{"compound": "MoCu₂PbO₆", "space_group": "Pbca", "method": "r2SCAN+U", "E_form [eV per atom]": -1.35}
{"compound": "GaBeBSe₄", "space_group": "I4̄", "method": "r2SCAN+rVV10", "E_form [eV per atom]": -0.57}
{"compound": "Ni₂HoSi₂", "space_group": "I4/mmm", "method": "r²SCAN", "E_form [eV per atom]": -0.88}
{"compound": "GaSc₃B", "space_group": "Pm3̄m", "method": "PBEsol", "E_form [eV per atom]": -0.36}
{"compound": "Mo₁₉Si₅", "space_group": "Pmmm", "method": "r²SCAN", "E_form [eV per atom]": -0.23}
{"compound": "MgFeTi4O10", "space_group": "Amm2", "method": "r2SCAN+U", "E_form [eV per atom]": -3.06}
{"compound": "Ga₂Bi₇O₁₁", "space_group": "Aem2", "method": "r²SCAN", "E_form [eV per atom]": -1.30}
{"compound": "Hf3C2Cl2", "space_group": "R-3m", "method": "r²SCAN", "E_form [eV per atom]": -1.52}